Crystal  Symmetry  Method  Plasma frequency [eV]  Root-mean-square Fermi velocity [×10⁵ m/s]  λ × ρ_0 [×10⁻¹⁶ Ω m²]  Smallest principal plasma frequency [eV]  ω_p,max [eV]  ρλ product along the best axis [×10⁻¹⁶ Ω m²]
Al₆WTa  P4/mmm, tetragonal  r2SCAN meta-GGA  3.44  4.09  18.4  3.26  3.52  16.7